Simulation summary

orthorhombic perovskite CaVO3 by r²SCAN+U => lowest optical phonon frequency ω_opt(Γ) 119 cm^-1
BaNd2NiO5 (Immm) by DFT-r2SCAN => lowest optical phonon frequency ω_opt(Γ) 25 cm^-1
NiGe(BO3)2 (R-3) by r²SCAN+U => lowest optical phonon frequency ω_opt(Γ) 236 cm^-1
Zr16CrAs15 (Im-3m) by DFT-r2SCAN => lowest optical phonon frequency ω_opt(Γ) 58 cm^-1, highest zone-centre vibrational wavenumber excluding the longitudinal-optical (LO) shift 285 cm^-1